At the PBEsol level, Pt diffusion along the coincidence interface of Cu(111) with bcc Ta(110) (commensurate 14:10 supercell, rotated 10.2°, with Ta strained 3.1%/-2.7%) (remark: the same calculation in r2SCAN missed its lab check; an idealized interface; may depend on the cell's width) shows a migration barrier of the pair of substitutional Pt and a vacancy on Cu sites (along [-101]) of 1.27 eV and a migration barrier of the pair of substitutional Pt and a vacancy on Cu sites (along [1-21]) of 1.27 eV.